1. surface reaction CH3CH2OH* → CH3CH2O* + H* over Ru(0001) in the presence of 2.5 adsorbed acac groups per nm², 1.59 nm² cell, acac: acetylacetonate: harmonic transition-state theory on RPBE//rev-vdW-DF2 (remark: an adsorbed state may be short-lived; the barrier may be too high, as the path starts above the reactants' lowest state) log10 of the site-normalized backward rate constant in s⁻¹ at unit coverages, 300 °C 3.4